Relaxed structures from a DFT study of Ti on In's site at the In core of the 90° Shockley partial in InP (F-43m)

They can include metastable forms and reference structures, such as a clean host or a free molecule. Learned potentials proposed many of the starting structures, and made any amorphous part.

The defect in the dipole's cell (In287P288Ti, net moment 1 μB), relaxed in r2SCAN:
576
Lattice="20.4103 -20.5032 0.021 22.9027 20.5032 -0.0398 0 0 16.707" pbc="T T T"
P 11.416 -10.668 0.023
P 21.136 -7.262 0
P 28.302 -7.266 -0.001
In 8.956 -6.355 0.017
In 23.545 -6.399 -0.002
In 30.701 -6.435 0.021
P 30.781 -3.867 0.007
P 37.692 -3.931 -0.002
P 8.861 -3.8 0.017
In 3.969 -2.976 0.008
In 18.923 -2.982 -0.005
In 1.116 0.428 0.004
P 36.877 2.936 -0.007
P 22.068 2.991 -0.014
In 24.485 3.867 -0.016
P 17.433 6.445 -0.004
P 24.599 6.422 -0.008
P 31.883 6.36 0.039
In 19.829 7.279 -0.01
In 27.019 7.269 -0.001
In 34.306 7.253 -0.006
P 12.649 9.783 -0.015
P 19.839 9.831 0.001
P 27.055 9.83 -0.006
In 15.04 10.624 0.03
In 22.235 10.694 -0.011
In 29.474 10.691 0.008
P 22.184 13.251 -0.016
P 29.445 13.254 -0.014
In 17.391 14.024 -0.005
In 24.589 14.107 -0.021
In 19.639 17.493 -0.032
P 3.542 -0.439 0.069
In 8.274 0.415 0.055
In 31.866 3.782 0.112
P 15.005 13.173 0.086
Ti 14.915 0.633 0.181
In 33.183 -3.089 0.287
P 33.932 -0.617 0.901
In 12.346 0.614 1.424
P 36.004 -0.63 1.742
P 12.719 -3.735 1.936
In 12.661 -6.308 2.035
In 15.222 -2.95 2.046
P 30.05 -0.5 2.004
In 25.384 0.446 1.988
In 40.85 0.448 2.04
P 11.412 2.999 2.031
In 6.76 3.894 2.035
In 9.066 7.279 2.03
In 23.227 17.512 2.049
P 22.844 20.058 2.047
P 17.625 -17.507 2.09
In 20.037 -16.648 2.095
P 19.913 -14.094 2.093
P 27.083 -14.061 2.068
In 15.03 -13.266 2.099
In 22.32 -13.242 2.092
P 15.035 -10.687 2.094
P 22.285 -10.684 2.087
P 29.447 -10.681 2.076
In 31.858 -9.905 2.085
In 10.211 -9.766 2.117
In 17.462 -9.823 2.094
In 24.684 -9.823 2.087
P 31.844 -7.365 2.09
P 17.515 -7.255 2.097
P 24.719 -7.267 2.084
P 10.223 -7.183 2.105
In 19.942 -6.404 2.089
In 27.119 -6.424 2.083
P 27.226 -3.864 2.073
P 5.228 -3.812 2.108
P 20.095 -3.843 2.091
In 36.513 -3.143 2.101
In 22.52 -2.968 2.075
In 29.622 -3.042 2.092
In 7.653 -2.909 2.144
P 15.812 -0.436 2.137
P 22.942 -0.427 2.053
In 4.804 0.431 2.128
In 18.223 0.446 2.074
P 4.395 2.976 2.073
P 18.485 2.997 2.068
P 25.706 2.993 2.059
In 35.544 3.721 2.08
In 28.16 3.825 2.071
In 13.756 3.911 2.068
In 20.886 3.856 2.074
P 35.507 6.318 2.069
P 21.001 6.412 2.082
P 28.241 6.392 2.08
P 13.848 6.453 2.076
In 30.675 7.239 2.131
In 16.243 7.26 2.091
In 23.402 7.282 2.081
P 16.244 9.806 2.113
P 23.436 9.841 2.08
P 30.703 9.819 2.096
In 18.634 10.661 2.091
In 25.847 10.701 2.081
P 18.585 13.214 2.093
P 25.814 13.262 2.071
In 20.971 14.086 2.075
In 28.231 14.132 2.077
P 20.838 16.642 2.057
In 34.224 -6.543 2.22
P 7.261 -0.37 2.25
P 33.033 2.884 2.25
P 34.165 -4.003 2.408
In 32.352 0.415 2.65
P 12.297 -0.417 3.87
In 28.829 0.428 4.036
In 37.086 0.427 3.992
In 11.64 -2.877 4.106
P 26.444 -0.44 4.125
P 39.565 -0.438 4.057
P 14.922 2.972 4.136
P 36.849 2.97 4.149
P 7.873 3.105 4.149
In 39.29 3.838 4.131
In 10.265 3.938 4.108
In 24.496 3.857 4.149
P 10.255 6.482 4.122
P 24.439 16.651 4.142
In 19.638 17.526 4.133
P 21.229 -17.519 4.182
In 23.631 -16.662 4.185
P 16.276 -14.105 4.18
P 23.507 -14.107 4.18
In 25.902 -13.253 4.173
In 18.697 -13.247 4.179
P 11.419 -10.681 4.195
P 18.676 -10.686 4.176
P 25.853 -10.7 4.174
In 28.25 -9.874 4.168
In 13.833 -9.77 4.174
In 21.09 -9.831 4.175
P 21.138 -7.271 4.171
P 28.247 -7.331 4.172
P 13.858 -7.187 4.154
In 30.66 -6.597 4.185
In 16.305 -6.361 4.178
In 23.543 -6.404 4.169
In 9.028 -6.236 4.198
P 30.641 -4.072 4.164
P 37.703 -3.904 4.203
P 16.415 -3.794 4.175
P 23.684 -3.847 4.162
P 9.064 -3.632 4.205
In 3.941 -2.987 4.185
In 18.883 -2.962 4.165
In 26.089 -2.987 4.158
P 3.548 -0.443 4.171
P 19.322 -0.424 4.197
In 1.142 0.434 4.15
In 21.765 0.439 4.157
P 29.355 2.947 4.181
P 22.076 2.989 4.156
In 17.308 3.834 4.163
P 17.407 6.392 4.179
P 24.613 6.419 4.161
P 31.878 6.351 4.243
In 34.309 7.236 4.164
In 12.654 7.278 4.16
In 19.802 7.251 4.171
In 27.032 7.281 4.164
P 12.642 9.82 4.17
P 19.828 9.807 4.175
P 27.078 9.85 4.164
In 15.049 10.612 4.209
In 22.223 10.679 4.169
In 29.5 10.733 4.175
P 22.175 13.236 4.163
P 29.507 13.314 4.16
In 17.393 14.042 4.187
In 24.578 14.096 4.157
In 14.662 0.411 4.263
In 31.849 3.772 4.332
P 15.026 13.152 4.262
In 8.365 0.588 4.39
In 32.926 -3.127 4.487
P 32.253 -0.637 5.126
In 10.843 0.584 5.672
P 30.173 -0.633 5.947
P 36.123 -0.503 6.137
In 40.822 0.433 6.147
P 20.097 -3.842 6.242
In 29.582 -3.128 6.237
In 22.522 -2.974 6.249
P 22.938 -0.434 6.242
In 25.348 0.461 6.235
P 11.426 3.039 6.18
P 25.685 3.004 6.248
In 20.889 3.843 6.245
In 13.812 3.863 6.232
In 28.125 3.855 6.241
P 13.833 6.418 6.238
In 9.065 7.276 6.223
In 23.403 7.269 6.249
P 25.802 13.243 6.244
In 20.972 14.095 6.248
In 28.216 14.106 6.242
P 20.834 16.654 6.225
In 23.223 17.524 6.228
P 22.853 20.074 6.193
P 17.6 -17.518 6.262
In 20.019 -16.661 6.268
P 19.901 -14.103 6.271
P 27.081 -14.067 6.277
In 22.311 -13.251 6.269
In 15.073 -13.223 6.269
P 15.053 -10.658 6.257
P 22.276 -10.692 6.267
P 29.448 -10.68 6.261
In 31.853 -9.884 6.284
In 10.216 -9.768 6.282
In 17.478 -9.812 6.262
In 24.675 -9.831 6.259
P 17.527 -7.252 6.251
P 24.705 -7.276 6.261
P 31.844 -7.342 6.297
P 10.23 -7.183 6.281
In 27.107 -6.451 6.263
In 19.95 -6.4 6.255
In 12.67 -6.305 6.268
P 27.189 -3.897 6.258
P 5.2 -3.845 6.265
P 12.74 -3.724 6.278
In 36.506 -3.051 6.275
In 7.611 -2.921 6.268
In 15.242 -2.919 6.3
P 6.992 -0.434 6.322
In 4.624 0.424 6.301
In 18.122 0.435 6.3
P 4.38 2.982 6.261
P 18.485 2.979 6.252
In 35.638 3.844 6.279
In 6.755 3.885 6.262
P 21 6.403 6.256
P 28.231 6.414 6.261
P 35.556 6.403 6.255
In 16.227 7.247 6.269
In 30.662 7.266 6.306
P 16.241 9.796 6.295
P 23.433 9.828 6.254
P 30.7 9.839 6.271
In 18.633 10.649 6.264
In 25.844 10.684 6.252
P 18.593 13.2 6.265
In 34.235 -6.532 6.366
P 15.672 -0.386 6.438
P 33.218 2.939 6.431
P 34.19 -3.987 6.484
In 33.844 0.463 6.822
P 10.568 -0.438 8.046
In 29.125 0.435 8.187
In 37.362 0.403 8.17
In 25.893 -13.203 8.348
P 25.871 -10.652 8.35
In 28.275 -9.82 8.345
P 13.895 -7.235 8.331
In 16.334 -6.399 8.349
In 23.544 -6.397 8.35
P 16.485 -3.846 8.342
P 23.69 -3.835 8.341
In 18.928 -2.986 8.344
In 26.098 -2.959 8.338
In 11.269 -2.905 8.266
P 19.372 -0.453 8.331
P 39.749 -0.453 8.282
P 26.637 -0.431 8.25
In 21.772 0.443 8.322
P 36.878 2.935 8.347
P 7.931 2.98 8.328
P 22.073 2.991 8.338
P 29.389 2.977 8.308
P 15.002 3.107 8.337
In 10.291 3.892 8.278
In 17.375 3.903 8.345
In 24.489 3.867 8.337
In 39.293 3.852 8.326
P 10.251 6.441 8.304
P 24.6 6.422 8.345
In 12.652 7.248 8.326
In 19.832 7.284 8.346
In 34.306 7.251 8.347
P 12.647 9.79 8.338
P 27.053 9.828 8.347
In 22.237 10.695 8.343
P 29.44 13.248 8.34
P 22.183 13.252 8.338
In 17.391 14.025 8.348
In 24.588 14.106 8.333
P 24.454 16.662 8.316
In 19.639 17.494 8.322
P 21.215 -17.521 8.359
In 23.613 -16.658 8.364
P 16.28 -14.092 8.363
P 23.509 -14.098 8.358
In 18.701 -13.237 8.361
P 11.416 -10.669 8.377
P 18.673 -10.674 8.357
In 13.843 -9.803 8.354
In 21.089 -9.821 8.354
P 21.134 -7.259 8.35
P 28.301 -7.264 8.353
In 8.951 -6.366 8.371
In 30.702 -6.436 8.374
P 30.781 -3.868 8.361
P 37.693 -3.929 8.352
P 8.851 -3.813 8.371
In 3.964 -2.977 8.362
P 3.532 -0.44 8.424
In 1.108 0.427 8.359
In 8.179 0.404 8.398
P 17.442 6.446 8.355
P 31.882 6.36 8.392
In 27.02 7.268 8.352
P 19.842 9.835 8.355
In 15.04 10.626 8.383
In 29.472 10.686 8.361
P 15.005 13.175 8.44
In 31.865 3.781 8.465
In 33.183 -3.089 8.64
In 14.542 0.596 8.553
P 33.932 -0.617 9.255
In 12.053 0.596 9.821
P 36.004 -0.629 10.096
P 12.755 -3.722 10.283
In 25.392 0.448 10.339
P 17.624 -17.507 10.444
P 19.912 -14.093 10.447
P 27.08 -14.062 10.422
In 22.32 -13.24 10.446
P 15.036 -10.689 10.448
P 22.284 -10.682 10.441
P 29.446 -10.679 10.43
In 31.857 -9.903 10.441
In 17.463 -9.824 10.449
In 24.684 -9.821 10.441
P 31.843 -7.363 10.445
P 24.718 -7.264 10.437
In 19.943 -6.404 10.443
In 27.118 -6.422 10.437
In 12.674 -6.3 10.384
P 27.223 -3.862 10.426
P 20.099 -3.843 10.444
In 22.523 -2.967 10.428
In 29.62 -3.041 10.445
In 15.28 -2.93 10.407
P 30.048 -0.499 10.356
P 22.954 -0.427 10.402
In 18.288 0.429 10.444
In 40.852 0.448 10.396
P 4.388 2.976 10.426
P 11.423 3.039 10.37
P 18.509 2.985 10.431
P 25.709 2.995 10.413
In 35.544 3.721 10.433
In 28.163 3.827 10.424
In 6.752 3.893 10.389
In 13.784 3.941 10.4
In 20.901 3.856 10.432
P 35.507 6.317 10.423
P 21.006 6.413 10.436
P 28.244 6.394 10.434
P 13.84 6.475 10.434
In 9.061 7.282 10.383
In 16.244 7.264 10.442
In 23.406 7.283 10.435
P 23.437 9.842 10.434
P 30.706 9.822 10.45
In 18.635 10.663 10.445
In 25.848 10.7 10.435
P 18.585 13.215 10.446
P 25.812 13.261 10.425
In 20.971 14.087 10.429
In 28.229 14.129 10.431
P 20.838 16.643 10.412
In 23.226 17.513 10.404
P 22.846 20.059 10.407
In 20.037 -16.647 10.451
In 15.031 -13.267 10.453
In 10.216 -9.762 10.47
P 17.517 -7.257 10.453
P 10.232 -7.177 10.457
P 5.222 -3.815 10.462
In 36.513 -3.142 10.455
In 7.647 -2.914 10.497
P 15.921 -0.446 10.454
In 4.782 0.43 10.491
In 30.677 7.242 10.485
P 16.245 9.809 10.466
In 34.224 -6.542 10.574
P 7.234 -0.378 10.617
P 33.032 2.884 10.603
P 34.165 -4.002 10.762
In 32.35 0.415 11.002
P 12.334 -0.425 12.203
In 37.086 0.427 12.346
In 11.648 -2.887 12.443
P 39.565 -0.438 12.412
In 28.829 0.429 12.39
P 21.23 -17.518 12.537
In 23.632 -16.661 12.542
P 16.276 -14.105 12.535
P 23.506 -14.106 12.534
In 25.902 -13.252 12.528
In 18.697 -13.246 12.534
P 11.421 -10.679 12.55
P 18.676 -10.686 12.532
P 25.852 -10.699 12.527
In 28.249 -9.874 12.523
In 13.835 -9.767 12.527
In 21.09 -9.83 12.53
P 21.138 -7.27 12.527
P 28.246 -7.331 12.526
P 13.861 -7.184 12.506
In 30.659 -6.596 12.54
In 16.31 -6.364 12.536
In 23.543 -6.402 12.523
In 9.032 -6.234 12.548
P 30.64 -4.071 12.518
P 16.433 -3.799 12.541
P 23.684 -3.844 12.517
In 3.942 -2.987 12.541
In 18.9 -2.964 12.526
In 26.089 -2.984 12.513
P 3.552 -0.443 12.545
P 26.444 -0.437 12.481
In 1.145 0.434 12.513
In 14.729 0.398 12.522
In 21.806 0.441 12.521
P 29.356 2.948 12.535
P 14.926 2.97 12.47
P 22.087 2.992 12.516
P 36.849 2.97 12.503
P 7.87 3.098 12.497
In 17.313 3.833 12.511
In 39.29 3.838 12.485
In 10.255 3.941 12.463
In 24.505 3.86 12.506
P 17.409 6.391 12.528
P 24.617 6.422 12.516
P 10.253 6.483 12.473
In 34.31 7.238 12.518
In 12.651 7.283 12.522
In 19.803 7.252 12.522
In 27.036 7.284 12.519
P 12.64 9.824 12.527
P 19.828 9.808 12.528
P 27.081 9.852 12.518
In 22.223 10.68 12.523
In 29.503 10.736 12.529
P 22.176 13.237 12.516
P 29.511 13.317 12.513
In 17.393 14.043 12.541
In 24.578 14.096 12.511
P 24.44 16.651 12.497
In 19.638 17.526 12.487
P 37.703 -3.904 12.557
P 9.069 -3.629 12.554
P 19.381 -0.435 12.566
P 31.879 6.352 12.597
In 15.048 10.613 12.561
P 15.025 13.153 12.616
In 8.375 0.581 12.738
In 31.85 3.774 12.686
In 32.925 -3.126 12.841
P 32.252 -0.636 13.479
In 10.865 0.578 14.004
P 30.173 -0.633 14.301
P 36.122 -0.503 14.49
In 40.821 0.433 14.502
P 11.411 3.04 14.527
P 17.601 -17.518 14.617
In 20.021 -16.661 14.623
P 19.902 -14.103 14.625
P 27.083 -14.067 14.63
In 22.312 -13.251 14.623
In 15.072 -13.222 14.623
P 15.052 -10.656 14.611
P 22.276 -10.692 14.621
P 29.449 -10.682 14.614
In 31.853 -9.883 14.642
In 10.218 -9.764 14.636
In 17.478 -9.812 14.618
In 24.675 -9.83 14.613
P 17.527 -7.252 14.611
P 24.705 -7.275 14.614
P 10.232 -7.177 14.634
In 27.107 -6.451 14.617
In 19.951 -6.402 14.614
In 12.672 -6.298 14.619
P 27.189 -3.896 14.612
P 5.208 -3.84 14.618
P 20.102 -3.845 14.607
P 12.742 -3.715 14.625
In 29.582 -3.127 14.591
In 36.505 -3.051 14.629
In 22.526 -2.974 14.608
In 7.62 -2.914 14.623
P 22.951 -0.435 14.615
In 18.143 0.434 14.628
In 25.357 0.462 14.599
P 4.388 2.982 14.616
P 18.484 2.983 14.605
P 25.689 3.006 14.606
In 13.796 3.845 14.561
In 20.887 3.846 14.6
In 35.637 3.844 14.633
In 6.764 3.885 14.618
In 28.128 3.857 14.597
P 13.835 6.404 14.591
P 21.001 6.405 14.608
P 28.233 6.417 14.615
P 35.556 6.404 14.608
In 16.225 7.246 14.614
In 9.068 7.272 14.579
In 23.404 7.271 14.603
P 16.239 9.795 14.647
P 23.435 9.83 14.608
P 30.702 9.842 14.625
In 18.633 10.647 14.616
In 25.846 10.687 14.605
P 18.593 13.199 14.618
P 25.806 13.246 14.597
In 20.972 14.094 14.601
In 28.221 14.111 14.595
P 20.835 16.654 14.579
In 23.224 17.524 14.582
P 22.852 20.074 14.551
P 31.844 -7.341 14.652
In 34.234 -6.532 14.72
In 15.245 -2.915 14.652
P 7.033 -0.422 14.701
In 4.656 0.426 14.664
In 30.664 7.269 14.661
P 34.189 -3.987 14.838
P 15.676 -0.367 14.751
P 33.218 2.94 14.785
In 33.843 0.463 15.175
P 10.692 -0.387 16.406
In 29.127 0.435 16.544
In 37.36 0.403 16.523
In 11.274 -2.873 16.611
P 39.746 -0.454 16.635
P 26.641 -0.432 16.612
P 21.22 -17.521 16.712
In 23.619 -16.659 16.718
P 16.28 -14.092 16.716
P 23.511 -14.099 16.712
In 18.701 -13.237 16.715
In 25.896 -13.203 16.702
P 18.674 -10.675 16.712
P 25.872 -10.653 16.702
In 13.842 -9.799 16.707
In 21.089 -9.823 16.709
In 28.276 -9.822 16.699
P 13.891 -7.23 16.685
In 16.33 -6.393 16.703
P 16.476 -3.836 16.702
P 23.693 -3.837 16.699
In 26.1 -2.96 16.694
P 19.353 -0.446 16.691
In 21.759 0.443 16.682
P 7.942 2.984 16.683
P 29.39 2.977 16.663
P 14.967 3.056 16.681
In 10.305 3.887 16.653
In 17.343 3.906 16.685
In 39.293 3.853 16.679
P 10.257 6.437 16.658
In 12.658 7.239 16.681
P 24.458 16.663 16.669
